Computed values

| Compound | Space group | Functional | Electronic band gap at the HSE06 level [eV] |
|---|---|---|---|
| Eu$_{3}$(PO$_{4}$)$_{2}$ (europium(II) phosphate) | #166 | DFT-HSE06 | 3.18 |
| CuSi$_{2}$P$_{3}$ | #44 | DFT-HSE06 | 0.30 |